* adsorbate-free buckled-dimer Si(100)-p(2×2) surface, one impact of a neutral 25 eV F atom, incidence ⊥ surface, top-layer Si 1.79 Å off the incident axis, another Si 0.84 Å off it at depth 1.4 Å, slab T = 0 K, depth from the top host atom (+ below, − above): r²SCAN molecular dynamics (remark: one trajectory, not a mean) kinetic energy of the projectile (at 22.6 fs) 16.98 eV, kinetic energy of the projectile (at 24 fs) 16.00 eV, kinetic energy of the projectile (at 62.9 fs) 8.04 eV, kinetic energy of the projectile (at 183.7 fs) 0.34 eV, kinetic energy of the projectile (at 401.8 fs) 0.41 eV, kinetic energy of the projectile (at 560.2 fs) 0.26 eV
* α-quartz SiO2(0001) with 9.7 geminal silanols per nm² after 9.7 OH per nm² were exchanged for F, one impact of a neutral 50 eV Ar atom, perpendicular incidence, path 1.19 Å from F lying 1.3 Å above the top and 1.39 Å from Si lying at the top itself, slab temperature 0 K, depths referenced to the highest host atom, positive downward: r²SCAN molecular dynamics (remark: one trajectory, not a mean) kinetic energy of the projectile (at 28.3 fs) 29.60 eV, kinetic energy of the projectile (at 34.3 fs) 17.03 eV, kinetic energy of the projectile (at 39 fs) 6.97 eV, kinetic energy of the projectile (at 81.8 fs) 0.14 eV, kinetic energy of the projectile (at 204.6 fs) 0.21 eV, kinetic energy of the projectile (at 322.2 fs) 1.80 eV
* reconstructed amorphous Al2O3 with F, one impact of a neutral 25 eV H atom, incident along the surface normal, aim point 0.1 Å from the topmost Al, trajectory 0.84 Å from F (1.3 Å above the top) and 0.10 Å from a top Al, T = 0 K, depth measured down from the topmost host atom (negative above): r²SCAN molecular dynamics (remark: one trajectory, not a mean; a learned potential made the glass) kinetic energy of the projectile (at 0.1 fs) 25.01 eV, kinetic energy of the projectile (at 1 fs) 24.99 eV, kinetic energy of the projectile (at 2 fs) 24.76 eV, kinetic energy of the projectile (at 2.9 fs) 23.90 eV, kinetic energy of the projectile (at 3.8 fs) 21.84 eV, kinetic energy of the projectile (at 4.9 fs) 12.57 eV
* β-phase Si3N4(0001), clean and reconstructed, one impact of a neutral 25 eV He atom, projectile launched perpendicular to the surface, aimed to miss nitrogen 0.8 Å deep by 1.78 Å and silicon 1.9 Å deep by 0.46 Å, 0 K substrate, depths taken from the highest host atom, negative above it: r²SCAN molecular dynamics (remark: the pseudopotentials make the closest collision's repulsion too low; one trajectory, not a mean) kinetic energy of the projectile (at 11.3 fs) 11.76 eV, kinetic energy of the projectile (at 13.9 fs) 15.24 eV, kinetic energy of the projectile (at 21 fs) 14.17 eV, kinetic energy of the projectile (at 28.6 fs) 15.27 eV, kinetic energy of the projectile (at 35.6 fs) 16.43 eV, kinetic energy of the projectile (at 42.5 fs) 16.50 eV